Mo in Im-3m, cubic, substitutional Cu-P pair (both on Mo sites), 108-site supercell, 4.45 Å apart, on lattice sites 4.46 Å apart, sharing 2 host neighbours | r2SCAN | change in relaxation volume upon pair formation 0.0 Å3 | maximum displacement d<sub>max</sub> of the host atoms 0.06 Å | QTAIM atomic charge q(Cu) -0.38 e | shortest copper-molybdenum distance 2.74 Å | Cu off-site displacement 0.02 Å | QTAIM atomic charge q(P) -1.01 e
Ru in P63/mmc, Si-O pair (Si on Ru's site and interstitial O), 96-site supercell, 1.67 Å apart, sharing no host neighbours, O beside 3 Ru | r2SCAN | change in relaxation volume upon pair formation -2.3 Å3 | maximum displacement d<sub>max</sub> of the host atoms 0.16 Å | QTAIM atomic charge q(Si) 1.23 e | shortest silicon-ruthenium distance 2.36 Å | Si off-site displacement 0.46 Å | QTAIM atomic charge q(O) -1.27 e